Computed values

orthorhombic Zr6In5Sn (Immm) by r2SCAN → mean Bader basin volume (Zr) 18.3 Å³, mean Bader basin volume (In) 25.3 Å³, mean Bader basin volume (Sn) 27.6 Å³
orthorhombic Sr2FeO3 (Immm) by r²SCAN+U → nearest neighbours (Fe–O) 1.97 Å, nearest neighbours (Sr–O) 2.50 Å
tetragonal La2Mo3O12 (P-42_1m) by r²SCAN shifted to the HSE06 gap → refractive index at long wavelengths 1.87, electronic permittivity 3.49, refractive index at 589 nm 1.91, birefringence at long wavelengths 0.027, birefringence at 589 nm 0.030, Abbe number 29
triclinic C15H10N2O (P-1) by r²SCAN+rVV10 shifted to the HSE06 gap → refractive index at long wavelengths 1.84, electronic permittivity 3.37, refractive index at 589 nm 1.90, birefringence at long wavelengths 0.391, birefringence at 589 nm 0.452, Abbe number 17